DFT results

trigonal RbK2SmV2O8(01-11) slab in P-3m1, no. 164; r²SCAN; surface energy: 0.57 J m⁻²
monoclinic Ca2MoO5(010) slab in C2, no. 5; r²SCAN (remark: may be polar); surface energy: 0.81 J m⁻²
spinel nickel germanate(100) slab; r²SCAN; surface energy: 1.60 J m⁻²
monoclinic barium bismuthate(111) slab in C2/m, no. 12; r²SCAN; surface energy: 0.63 J m⁻²
double perovskite NaLa2RuO6(10-2) slab; r²SCAN; surface energy: 1.06 J m⁻²
Cs2PbBi2 in Ibam, (110) surface; r²SCAN+rVV10; surface energy: 0.20 J m⁻²
Fe7Co4Ga in Cmmm, (001) surface; r²SCAN; surface energy: 2.45 J m⁻²
orthorhombic Ag2HgGeSe2S2(010) slab in Pmn21, no. 31; r²SCAN; surface energy: 0.15 J m⁻²
Ag2BeSnS4 in I-4, (101) surface; r²SCAN; surface energy: 0.43 J m⁻²
triclinic Ca32ZrTi7N32(011) slab in P1, no. 1; r²SCAN; surface energy: 1.14 J m⁻²
PrNi3 in R-3m, (10-11) surface; r²SCAN; surface energy: 1.55 J m⁻²
hexagonal FeBi(11-22) slab in P63/mmc, no. 194; r²SCAN; surface energy: 0.26 J m⁻²
tetragonal NbMo2O6(110) slab in P42/mnm, no. 136; PBEsol; surface energy: 1.24 J m⁻²
orthorhombic Mg3TeSe2(110) slab in Cmc21, no. 36; r²SCAN+rVV10; surface energy: 0.52 J m⁻²
orthorhombic Ca3Al2N4(011) slab in P212121, no. 19, alternate slab termination; r²SCAN; surface energy: 1.41 J m⁻²
tetragonal LiTb2Pd5(211) slab in I4/mmm, no. 139; r²SCAN; surface energy: 1.48 J m⁻²
triclinic Ga31O45(BO3) in P1, no. 1, (110)-oriented surface; r²SCAN; surface energy: 1.34 J m⁻²
rhombohedral CdGa4Sb4Se(11-23) slab in R3m, no. 160; r²SCAN; surface energy: 0.63 J m⁻²
cubic Fe2TaGa(110) slab in Fm-3m, no. 225; r²SCAN; surface energy: 2.16 J m⁻²
orthorhombic Zr2Ni3(001) slab in Cmcm, no. 63, nonmagnetic calculation; r²SCAN; surface energy: 1.71 J m⁻²
orthorhombic ErIrGa(112) slab in Pnma, no. 62; r²SCAN; surface energy: 1.50 J m⁻²
monoclinic Ca2Mg2P3(40-3) slab in C2/m, no. 12; r²SCAN; surface energy: 0.89 J m⁻²
L10 CoPd(201) slab; r²SCAN; surface energy: 1.85 J m⁻²
hexagonal La3BeAlS7(10-10) slab in P63, no. 173; r²SCAN; surface energy: 0.56 J m⁻²